SG4 predicts that Ba3Mg3Au6Zn2Cd (C2) has a density of states N(E) averaged over approximately EF ± 0.4 eV of 0.472 states/eV per atom.
PBEsol gives neutral V_In (site 3 of 6) in In6GaTe4Se3 (Cm) (periodic cell with 42 atoms) a density of states N(E) averaged over approximately EF ± 0.4 eV of 0.364 states/eV per atom.